First-principles data

| compound | system | functional | remark | result |
|---|---|---|---|---|
| bare (10-10) face of GaN with +3.0% strain parallel to the surface | reaction Ga(CH3)3(g) → Ga(CH3)2* + CH3* (dissociative adsorption; Ga(CH3)2 goes to the N atom and CH3 to the Ga atom) at two bonded surface atoms (bare Ga and bare N), 1.40 nm² cell | r²SCAN+rVV10 | - | length of the newly formed Ga-N bond in the product 1.92 Å; length of the newly formed C-Ga bond in the product 1.97 Å |
| unpassivated clean InN(10-10) surface | reaction Ga(CH3)3(g) → Ga(CH3)2* + CH3* (dissociative adsorption; Ga(CH3)2 goes to the N atom and CH3 to the In atom) at two bonded surface atoms (bare In and bare N), 1.61 nm² cell | r²SCAN+rVV10 | - | length of the newly formed Ga-N bond in the product 1.88 Å; length of the newly formed C-In bond in the product 2.17 Å |
| unpassivated clean Al₀.₂₅Ga₀.₇₅N(10-10) surface | reaction Ga(CH3)3(g) → Ga(CH3)2* + CH3* (dissociative adsorption; Ga(CH3)2 goes to the N atom and CH3 to the Ga atom) at two bonded surface atoms (bare Ga and bare N), 1.29 nm² cell | r²SCAN+rVV10 | one random arrangement of the alloy | length of the newly formed Ga-N bond in the product 1.91 Å; length of the newly formed C-Ga bond in the product 1.97 Å |